Calculated properties

DFT-LDA gives Ti5WRu6(001) (space group Immm) (slab thickness = 6.5 Å) a workfunction of 4.42 eV.